## Gd4Ni6Al23 (C2/m)
r²SCAN results
elastic stiffness constant C46: 8.3 GPa